Simulation summary

PBEsol predicts that Au (under 4 GPa pressure) has a lattice constant a of 4.053 Å, a density of 19.65 g/cm³, a mean distance to the nearest neighbour of 2.866 Å, a shortest distance from Au to its first shell of neighbours of 2.866 Å, a longest distance from Au to its first shell of neighbours of 2.866 Å and a change in volume of -2.110 %. Experimentally, Au (fcc, Fm-3m) at ambient pressure has a = 4.079 Å (298 K, X-ray diffraction). Experimentally, Au (native gold, Fm-3m) at ambient pressure has a density of 19.3 g/cm³. PBEsol gives Al2Ga2P2AsSb (space group #8) a lattice constant a of 13.33 Å, a lattice constant b of 4.016 Å, a lattice constant c of 6.947 Å, a density of 4.101 g/cm³, a mean distance to the nearest neighbour of 2.409 Å and a β of the conventional cell of 100.1 °. PBEsol predicts that fluorite-type CoSi2 (+1% strain applied along the [111] axis) has a lattice constant a of 5.321 Å, a density of 5.076 g/cm³, a mean distance to the nearest neighbour of 2.301 Å, a shortest distance from Co to its first shell of neighbours of 2.301 Å, a longest distance from Co to its first shell of neighbours of 2.313 Å and a mean transverse strain of -0.273 %. As measured, unstrained CoSi2 (CaF2 type, Fm-3m) has a density of 4.92 g/cm³. As measured, unstrained CoSi2 (fluorite, Fm-3m) has a = 5.36 Å (298 K). PBEsol predicts that BaIn2Al2 (space group #44) has a lattice constant a of 4.724 Å, a lattice constant b of 4.737 Å, a lattice constant c of 11.55 Å, a density of 5.410 g/cm³, a mean distance to the nearest neighbour of 2.907 Å and a shortest distance from Al to its first shell of neighbours of 2.707 Å. PBE+U predicts that FeCo3Cu3O8 (space group #166) has a lattice constant a of 6.545 Å and a lattice constant c of 15.81 Å. rev-vdW-DF2 predicts that Al3B3N5P (space group #187) has a lattice constant a of 2.983 Å, a lattice constant c of 20.84 Å, a density of 2.216 g/cm³ and a mean distance to the nearest neighbour of 1.722 Å. PBEsol gives GaPt7 (space group #225) a lattice constant a of 7.810 Å, a density of 20.01 g/cm³ and a mean distance to the nearest neighbour of 2.761 Å. PBEsol predicts that Sn2Si3Ge5 (space group #119) has a lattice constant a of 4.071 Å, a lattice constant c of 28.88 Å, a density of 4.753 g/cm³ and a mean distance to the nearest neighbour of 2.478 Å. PBEsol predicts that SnGe6Si (space group #156) (+3% strain applied along the [0001] axis) has a lattice constant a of 4.041 Å, a lattice constant c of 13.74 Å, a density of 4.980 g/cm³, a mean distance to the nearest neighbour of 2.488 Å, a shortest distance from Ge to its first shell of neighbours of 2.463 Å and a longest distance from Ge to its first shell of neighbours of 2.580 Å. PBEsol gives Zr5HfCN5 (space group #156) (+1.5% strain applied along the [1-100] axis) a lattice constant a of 3.265 Å, a lattice constant c of 15.71 Å, a density of 8.282 g/cm³, a mean distance to the nearest neighbour of 2.276 Å, a shortest distance from Hf to its first shell of neighbours of 2.263 Å and a longest distance from Hf to its first shell of neighbours of 2.309 Å. PBE predicts that CrMnO4 (space group #65) has a lattice constant a of 6.284 Å, a lattice constant b of 6.291 Å, a lattice constant c of 2.890 Å, a density of 4.968 g/cm³, a mean distance to the nearest neighbour of 1.897 Å and a shortest distance from O to its first shell of neighbours of 1.897 Å. PBEsol gives Co2Pt2SiGe (space group P-6m2) a lattice constant a of 4.134 Å, a lattice constant c of 5.269 Å, a density of 12.96 g/cm³ and a mean distance to the nearest neighbour of 2.450 Å. PBE gives Sc3Ga2AlN6 (space group P3m1) (-1.5% biaxial strain in the (0001) plane) a lattice constant a of 3.308 Å, a lattice constant c of 16.20 Å, a density of 4.166 g/cm³, a mean distance to the nearest neighbour of 1.988 Å, a shortest distance from N to its first shell of neighbours of 1.912 Å and a longest distance from N to its first shell of neighbours of 2.152 Å. LDA gives WO2Cl (space group #123) (under biaxial strain of -0.8% in the (001) plane) (remark: doubtful) a lattice constant a of 3.716 Å. PBEsol predicts that wurtzite ZnSe (space group P63mc) (+0.75% biaxial strain in the (0001) plane) has a lattice constant a of 4.009 Å, a lattice constant c of 6.510 Å, a density of 5.290 g/cm³, a mean distance to the nearest neighbour of 2.449 Å, a shortest distance from Zn to its first shell of neighbours of 2.449 Å and a longest distance from Zn to its first shell of neighbours of 2.451 Å. In the lab, unstrained ZnSe (wurtzite, P63mc) shows a = 3.996, c = 6.55 Å and a density of 5.266 g/cm³. PBEsol gives Mg2GeSiN4 (space group #7) a lattice constant a of 5.084 Å, a lattice constant b of 6.551 Å, a lattice constant c of 5.380 Å, a density of 3.806 g/cm³, a mean distance to the nearest neighbour of 1.859 Å and a β of the conventional cell of 90.04 °. PBE predicts that HfNbO4 (space group #166) has a lattice constant a of 3.552 Å, a lattice constant c of 17.57 Å, a density of 8.703 g/cm³ and a mean distance to the nearest neighbour of 2.177 Å. PBEsol gives Co2Ni2GeSi3 (space group #6) a lattice constant a of 5.217 Å, a lattice constant b of 3.158 Å, a lattice constant c of 5.788 Å, a density of 6.828 g/cm³, a mean distance to the nearest neighbour of 2.270 Å and a β of the conventional cell of 90.03 °. PBE+D3(BJ) gives Sb4Se3Te3 (space group #6) a lattice constant a of 11.69 Å, a lattice constant b of 4.110 Å, a lattice constant c of 12.19 Å, a density of 6.278 g/cm³, a mean distance to the nearest neighbour of 2.774 Å and a β of the conventional cell of 90.97 °. LDA gives Sn5GeSi4 (space group #44) (under biaxial strain of -1% in the (001) plane) a lattice constant a of 4.188 Å, a lattice constant b of 20.81 Å, a lattice constant c of 6.023 Å, a density of 4.926 g/cm³, a mean distance to the nearest neighbour of 2.514 Å and a shortest distance from Sn to its first shell of neighbours of 2.562 Å. PBEsol gives CsRb3H4 (space group #221) a lattice constant a of 6.032 Å, a density of 2.976 g/cm³, a mean distance to the nearest neighbour of 3.016 Å, a shortest distance from Rb to its first shell of neighbours of 3.016 Å and a longest distance from Rb to its first shell of neighbours of 3.016 Å. PBEsol predicts that RuFe2Ni (space group #123) (+1% strain applied along the [001] axis) has a lattice constant a of 2.970 Å, a lattice constant c of 5.249 Å, a density of 9.737 g/cm³, a mean distance to the nearest neighbour of 2.453 Å, a shortest distance from Ru to its first shell of neighbours of 2.527 Å and a longest distance from Ru to its first shell of neighbours of 2.624 Å. PBE predicts that Sn4GeS3Te2 (space group R3m) (-0.5% biaxial strain in the (0001) plane) has a lattice constant a of 4.205 Å, a lattice constant c of 53.02 Å, a density of 5.515 g/cm³, a mean distance to the nearest neighbour of 2.888 Å, a shortest distance from S to its first shell of neighbours of 2.716 Å and a longest distance from S to its first shell of neighbours of 3.080 Å. r2SCAN predicts that Al8P2As3Sb3 (space group #156) (-1.2% strain applied along the [0001] axis) has a lattice constant a of 4.107 Å, a lattice constant c of 26.75 Å, a density of 3.687 g/cm³, a mean distance to the nearest neighbour of 2.470 Å, a shortest distance from Al to its first shell of neighbours of 2.364 Å and a longest distance from Al to its first shell of neighbours of 2.650 Å. PBEsol gives Ta3Nb2C5 (space group #166) (under biaxial strain of -1% in the (0001) plane) a lattice constant a of 3.112 Å, a lattice constant c of 38.77 Å, a density of 12.08 g/cm³, a mean distance to the nearest neighbour of 2.210 Å, a shortest distance from Nb to its first shell of neighbours of 2.211 Å and a longest distance from Nb to its first shell of neighbours of 2.223 Å. PBE predicts that HfZrSi2O8 (space group #21) (-1% strain applied along the [100] axis) has a lattice constant a of 5.254 Å, a lattice constant b of 9.933 Å, a lattice constant c of 5.327 Å, a density of 5.423 g/cm³, a mean distance to the nearest neighbour of 1.843 Å and a shortest distance from Zr to its first shell of neighbours of 2.011 Å. r2SCAN gives C14 YOs2 (space group #194) (under biaxial strain of -1.5% in the (0001) plane) a lattice constant a of 5.188 Å, a lattice constant c of 9.070 Å, a density of 14.74 g/cm³, a mean distance to the nearest neighbour of 2.742 Å, a shortest distance from Os to its first shell of neighbours of 2.534 Å and a longest distance from Os to its first shell of neighbours of 2.737 Å. Measurements on unstrained YOs2 (MgZn2 type (C14), P63/mmc) find a = 5.307, c = 8.786 Å. PBE gives Zn2Hg2S3Se (space group Pmm2) (-0.8% uniaxial strain along [100]) a lattice constant a of 4.044 Å, a lattice constant b of 8.103 Å, a lattice constant c of 5.895 Å, a density of 6.079 g/cm³, a mean distance to the nearest neighbour of 2.446 Å and a shortest distance from Se to its first shell of neighbours of 2.471 Å. PBE predicts that HfTi2N3 (space group #71) (+2.4% strain applied along the [100] axis) has a lattice constant a of 3.162 Å, a lattice constant b of 4.344 Å, a lattice constant c of 9.189 Å, a density of 8.322 g/cm³, a mean distance to the nearest neighbour of 2.161 Å and a shortest distance from Ti to its first shell of neighbours of 2.156 Å. PBEsol gives Ag3Au3Sb2 (space group #160) a lattice constant a of 4.754 Å, a lattice constant c of 23.27 Å, a density of 12.67 g/cm³, a mean distance to the nearest neighbour of 2.882 Å, a shortest distance from Ag to its first shell of neighbours of 2.851 Å and a longest distance from Ag to its first shell of neighbours of 3.366 Å. PBEsol predicts that InAlAsP (space group #25) (under biaxial strain of -1% in the (001) plane) has a lattice constant a of 4.026 Å, a lattice constant b of 4.051 Å, a lattice constant c of 5.829 Å, a density of 4.326 g/cm³, a mean distance to the nearest neighbour of 2.443 Å and a shortest distance from As to its first shell of neighbours of 2.452 Å. r2SCAN gives In4AlPAs4 (space group #8) (under biaxial strain of -3% in the (010) plane) a lattice constant a of 13.60 Å, a lattice constant b of 4.312 Å, a lattice constant c of 10.05 Å, a density of 5.292 g/cm³, a mean distance to the nearest neighbour of 2.509 Å and a shortest distance from As to its first shell of neighbours of 2.413 Å.